DFT results

Pd-Sn compound Pd$_5$Sn [R32] / GGA-PBEsol / bulk modulus B$_0$ 188 GPa
Al$_3$InO$_6$ (aluminum indium oxide) [C2/m] / SevenNet-0 (machine-learned potential) / bulk modulus B$_0$ 161 GPa
Ag2CdGeSeTe3 [Cm] / GGA-PBEsol / bulk modulus B$_0$ 48 GPa
Sc$_4$CNO$_2$ [I4/mmm] / GGA-PBEsol / bulk modulus B$_0$ 196 GPa
YHBrI [R3m] / PET-OMat-S+D3(BJ) (machine-learned potential) / bulk modulus B$_0$ 31 GPa
Ti3NbRu4 [P4/mmm] / GGA-PBEsol / bulk modulus B$_0$ 240 GPa
CaIr4Si2 [P42/mnm] / PET-OMat-S (machine-learned potential) / bulk modulus B$_0$ 194 GPa
Nb$_4$Si$_4$Bi$_3$Sb [I4mm] / PET-OMat-S (machine-learned potential) / bulk modulus B$_0$ 113 GPa
Hf$_2$Ta$_2$C$_3$ (hafnium tantalum carbide) [C2/m] / GGA-PBEsol / bulk modulus B$_0$ 233 GPa
Ta-Ir-Rh compound Ta$_{12}$Ir$_3$Rh [Fm$\bar{3}$] / PET-OMat-S (machine-learned potential) / bulk modulus B$_0$ 223 GPa
Au-Cu-Al compound Au$_7$CuAl$_2$ [I4/mmm] / PET-OMAD-S (machine-learned potential) (remark: doubtful: it relaxed to a cell whose proportions differ from the given one's by over 8%) / bulk modulus B$_0$ 130 GPa
CuAgHgSiS$_4$ [I$\bar{4}$] / PET-OMAD-S (machine-learned potential) / bulk modulus B$_0$ 74 GPa